Computed values

We ran r²SCAN+rVV10 on HfCu2Te3 (C2/m) and found that its enthalpy of formation is -0.55 eV atom⁻¹.

When Bi2Si6O15 (P63/m) is calculated with r2SCAN meta-GGA, the volume is 13.9 Å³/atom.

When IrMgP (Pnma) is calculated with r2SCAN meta-GGA, the enthalpy of formation is -0.69 eV atom⁻¹.

We ran RPBE on a (112)-oriented Pt2DyGe2 surface (P4/nmm) and found that its energy of carbon adsorption with the revised Perdew–Burke–Ernzerhof (RPBE) functional is 3.35 eV, its *CH3 adsorption energy ΔE from RPBE is 0.54 eV and its RPBE ΔΔE_ads (C − CH3) is 2.82 eV.

We ran VASP (PBEsol with hybrid band edges) on the 4H polytype of SiC containing 10^17.6 Al dopant atoms/cm³ after 1400 °C growth in a 10^−1 bar hydrogen ambient with anion share 1 followed by annealing at 1200 °C (remark: hydrogen from H2 or its compound with the anion, whichever gives it the lower chemical potential) and found that its log10 of the hole concentration in cm⁻³ is 15.63, its acceptor level above the valence band maximum is 0.354 eV, its log10 of the compensating charge density in cm⁻³ is 12.21 and its supersaturation expressed as a chemical potential difference is -0.886 eV.

When SnInNaO4 (Pnma) is calculated with r²SCAN+rVV10, the magnetic moment is 0.00 μ_B/atom.

We ran r2SCAN meta-GGA on a (001)-oriented Ta9Th surface (P4/nmm) and found that its work function Φ is 3.13 eV.

When Pb7PtI16 (C2/m) is calculated with rev-vdW-DF2, the enthalpy of formation is -0.53 eV atom⁻¹.

We ran r2SCAN meta-GGA on B2 HfRu (Pm-3m) and found that its magnetic moment is 0.00 μ_B/atom.

When Si: silicon with 1 C and 3 O added, and 1 Si removed, structure f692e9 is calculated with our DFT code (PBEsol), the energy change from the start is -0.65 eV.

When pyrite PtP2 is calculated with HSE06+D3, the calculated VBM–CBM gap is 1.91 eV.

We ran r2SCAN meta-GGA on V2HfScSi2 (P4mm) and found that its ρ is 6.55 g cm⁻³, its energy relative to competing phases is 26 meV atom⁻¹, its atomisation energy per atom is 5.55 eV atom⁻¹ and its total density of states (TDOS) at EF is 0.70 per eV per atom.

We ran HSE06 hybrid DFT on cubic double perovskite NbAlSr2O6 and found that its calculated minimum direct band gap is 4.51 eV.

We ran r2SCAN meta-GGA on NiScP (P-6m2) and found that its magnetic moment is 0.00 μ_B/atom.

We ran r²SCAN+rVV10 on the (0001) surface of RbZr4N5 (R-3m) (another cut) and found that its surface energy per unit area is 1.45 J m-2.

When Ca2Ir2I (P-6m2) is calculated with r2SCAN meta-GGA (remark: the magnetic order is undecided), the magnetic moment is 0.22 μ_B/atom.